Calculated properties

[HSE06] gallium arsenide (GaAs), boron-on-gallium substitution paired with an arsenic antisite on the gallium site (B_Ga–As_Ga), charge +1, spin 1/2, about Cs symmetry, nucleus: As with 1 B at 2.13 Å, 2 Ga at 2.51 Å and 1 As at 2.65 Å, with the most spin (remark: the isotropic part lacks core polarization; in a test radical the isotropic part was over 25% off the all-electron value): principal HFCC A(⁷⁵As), smallest in magnitude = 213 MHz, ⁷⁵As hyperfine principal component A2 (ordered by magnitude) = 220 MHz, largest-magnitude principal value of the ⁷⁵As hyperfine tensor = 500 MHz